PBEsol run on sphalerite-structure ZnO:Sr (8.33 at.% of cations), zero pressure, one Zn44Sr4O48 SQS (remark: not checked against measurements) finished: lattice parameter a = 4.615 Å